DFT results

cubic Pt in Fm$\bar{3}$m, one helium atom captured by a single vacancy, He adjacent to 12 Pt
functional: r²SCAN
remark: run without spin, though r2SCAN would give the crystal moments
smallest ħω of the three localized He modes in a rigid host lattice: 57 meV
energy quantum of the second-highest of the three localised helium vibrations with the host held fixed: 57 meV
ħω_max of the three He modes (fixed host): 57 meV

cubic RuSi in Pm$\bar{3}$m, helium trapped by the silicon vacancy, helium with 8 Ru and 6 Si in its coordination shell
functional: r²SCAN
smallest ħω of the three localized He modes in a rigid host lattice: 64 meV
energy quantum of the second-highest of the three localised helium vibrations with the host held fixed: 64 meV
ħω_max of the three He modes (fixed host): 64 meV